Computed values

Within r²SCAN + one-dimensional multiphonon theory with HSE06 coupling, N on C's site next to a vacancy of Si in 4H-SiC (P63mc) (on the hexagonal site of C and the quasi-cubic site of Si, net spin 1 μB at charge -2 and 0 μB at charge -3) (remark: the carrier changes its orbital on the way; such values missed their lab check badly, and real capture can be far faster) is found to have a direct multiphonon capture cross-section at 300 K (electron capture at charge -2) of 4.9e-20 cm².
An N atom (in C6H18N3Ta; bonded to 2 C and Ta; N-C 1.45 Å, N-Ta 1.99 Å; one of 2 alike) of the adsorbed product of the step O-H* + O-Ta(NMe2)4* → (O)2Ta(NMe2)3* + HNMe2 (earlier: Ta(NMe2)5 binds at O-H and loses NMe2 as HNMe2) on amorphous InGaZnO4 with 6.9 OH per nm² (coverage 0.86 per nm²) was studied in PBEsol ΔSCF on r²SCAN+rVV10 geometries (remark: its lab check passed, but had no case like this; one small patch, and a learned potential made the glass; the surface is metastable, as it has a lower form; the product may have lower forms), where its core-level N 1s binding energy (from the vacuum level of the adsorbate-free surface, calibrated to one measured line) equals 403.42 eV.
Within r²SCAN on HSE06 geometries, the F–Cl complex (F_{O}–Cl_{O}) in monoclinic zirconia (charge -1, spin 1/2, on the O site with 3 Zr at a mean 2.09 Å and the O site with 3 Zr at a mean 2.09 Å, about C1 symmetry, nucleus: O with 4 Zr at 2.15 to 2.26 Å, 3.81 Å from the atom with the most spin) (remark: this charge is never the stable one; in a test radical the isotropic part was over 25% off the all-electron value) is found to have an isotropic ¹⁷O hyperfine coupling a of -3.29 MHz and an axial ¹⁷O hyperfine coupling b (A∥ = a + 2b) of -3.37 MHz.
Within DFT-HSE06, interstitial Ti in diamond-cubic Ge (Fd-3m) (at the measured lattice, charge +1, spin 3/2, about Td symmetry, nucleus: Ge with 4 Ge at 2.44 to 2.45 Å, 4.71 Å from the atom with the most spin, mean of 12 alike) is found to have a net spin on the atom (in its Voronoi cell) of 0.004 electrons, a net p spin on the atom (in its PAW sphere) of -0.002 electrons and a net d spin on the atom (in its PAW sphere) of 0.001 electrons.
The band of the symmetric Si-C stretch of CH3 bonded to Si (one mode per cell) at the reacting site after the step SiMe3Cl → SiMe3* + Cl* on uncovered TiN(100) (1.2 nm² cell) was studied in DFT-PBEsol (remark: the product may have lower forms), where its mean length of the stretching bonds equals 1.889 Å.
Within one-shot HSE06 on r²SCAN+rVV10 orbitals and geometries, a free-standing (101) film of 6 cation layers cut from tetragonal (P42/nmc) ZrO2 (indexed on a 3.6 × 3.6 × 5.2 Å cell, bare, doped with 1 Zn for Zr and 1 O vacancy per 45 Å² cell, dopants in the outermost cation layer) (remark: the same calculation in r2SCAN+rVV10 missed its lab check; the doped film is only metastable; the doped film is only metastable with the dopants in the middle; includes a rearrangement of a face with the dopants in the middle) is found to have a segregation energy from the film's middle (negative if favorable) of -1.324 eV per Zn.
Within LAK with a full core hole on r²SCAN geometries, an O atom (neighbours Ga at 1.85 Å (which has 4 O), Ga at 1.94 Å (5 O), Ga at 1.99 Å (4 O), Ga at 2.25 Å (5 O)) in a-GaZnO (Ga:Zn = 2:1) (defect-free, quenched sample 4, 1 eV broadening, energy scale calibrated to ZnO's measured peak) (remark: not checked against measurements; a learned potential made the glass) is found to have a peak cross-section of the O K-edge absorption (1st of 3 peaks) of 1.30 Mb, a peak cross-section of the O K-edge absorption (2nd of 3 peaks) of 0.97 Mb and a peak cross-section of the O K-edge absorption (3rd of 3 peaks) of 0.90 Mb.
The vacancy–Mg complex (v_{O}–Mg_{Hf}) in HfZrO4 (HZO) (Pc, monoclinic) (polar orthorhombic phase, Hf and Zr in alternate (001) planes, charge +1, spin 1/2, on the O site with 2 Hf and 1 Zr at a mean 2.11 Å, about C1 symmetry, nucleus: Mg with 6 O at 2.06 to 2.31 Å, part of the defect, 2.21 Å from the atom with the most spin) was studied in r²SCAN on HSE06 geometries (remark: this charge is never the stable one; the isotropic part lacks core polarization), where its isotropic ²⁵Mg hyperfine coupling a equals 1.67 MHz and its axial ²⁵Mg hyperfine coupling b (A∥ = a + 2b) equals -0.24 MHz.
Within HISS + one-dimensional multiphonon theory with HSE06 coupling, the P–Ge complex (P_{Si}–Ge_{Si}) in beta-silicon nitride (P63/m, hexagonal) (net spin 1 μB at charge -2 and 0 μB at charge -3) (remark: it has rearranged away from the named sites; one charge is never the lowest (negative U); the pair isn't bound at some charges; the repulsion is overstated; such values missed their lab check badly, and real capture can be far faster) is found to have a direct multiphonon capture cross-section at 300 K (electron capture at charge -2) of 1.3e-20 cm².
Within harmonic transition-state theory on RPBE//rev-vdW-DF2, the elementary step Si3H8* → SiH3SiH2SiH2* + H* on the Si termination of Mo3Si(110) at 17.0 nm⁻² O precoverage (1.35 nm² cell) (remark: the surface itself rearranges; the layer rearranges into a lower form than its reference; an adsorbed state may be short-lived; it may split as it lands; the layer has a lower arrangement that the search missed; counts from the reactant's rearranged layer; the top may be too high, as its layer is in a higher form than the reactant's; the search may have missed a lower arrangement of the layer; may include a further rebuilding of the surface; a lower path, on which other bonds change too, may exist; the reactant is unbound in this method, so this means little) is found to have a log10 of the forward rate constant in s⁻¹ (200 °C) of -2.0, a log10 of the forward rate constant in s⁻¹ (300 °C) of 0.5 and a log10 of the forward rate constant in s⁻¹ (400 °C) of 2.3.
the reaction Rh(C2H4)2(Cp)* → Rh(cyclo[CCHCHCHCH])(C2H4)2* + H* on Rh(211) was studied in RPBE//rev-vdW-DF2 (remark: an adsorbate's ring lies on the surface, and has nearly left its metal; the barrier may be far too high, as the path may not begin at the reactant's lowest pose; only an estimate, as no saddle converged), where its activation barrier from the adsorbed reactant equals 0.66 eV.
BaF2 (barium fluoride) (Fm-3m, cubic) (fluorite-type structure, in shear on (111) along [11-2], other stresses relaxed) was studied in DFT-r2SCAN, where its shear modulus (at small strain) equals 25.2 GPa.
Within rev-vdW-DF2, the reaction Ni(CH3CH(CH3)NCHCHNC(CH3)CH3)(iPr-dad)* → Ni(iPr-dad)* + CH3CH(CH3)NCHCHNC(CH3)CH3* on Ni/Si-terminated NiSi(010) (axes b < a < c) (iPr-dad: 1,4-diisopropyl-1,4-diazabutadiene) is found to have a Ni-N distance in the transition state (breaking bond) of 2.36 Å, a magnitude of the transition state's imaginary frequency (rigid slab) of 59 cm-1, a net Bader charge on the adsorbate in the transition state of -2.50 e and a zero-point correction to the forward barrier of -0.03 eV.
Random substitution of copper by zinc in Cu (copper) (Fm-3m, cubic) (12.0 per 100 lattice sites) was studied in LDA on PBEsol geometries, where its density of states at the Fermi level equals 0.29 states/(eV atom).
Si–O bond cleavage in Si(OH)3-OGe(OH)3 (a cluster model of SiGe oxide) by H3PO4 and H3O⁺ in aqueous solution (3 further explicit waters, etchant at 1 mol/L, its parts already together, associative path) was studied in LC-ωPBE-D3(BJ)/SMD//B3LYP-D4 (remark: this method missed its lab check; in ωB97M-V/SMD it lies below a neighboring minimum, so is no barrier from that side), where its Gibbs energy of the first transition state relative to the separated reactants (Si-O forms, 25 °C) equals 47.5 kJ/mol and its Gibbs energy of the third transition state relative to the separated reactants (Si-O breaks, 25 °C) equals 57.0 kJ/mol.
Within ωB97X-D3(BJ), a reaction intermediate of TaH2Cl3 + BH3 → TaH3Cl2 + BH2Cl (ligand exchange, gas phase) (singlet, with both the old and the new bonds) is found to have a B-Cl distance (bond that the reaction forms) of 1.88 Å and a B-Cl Mayer bond order (bond that the reaction forms) of 0.90.